PbZnSnSe₄ (I-4, tetragonal) was studied in r2SCAN+rVV10, where its calculated bandgap equals 0.78 eV.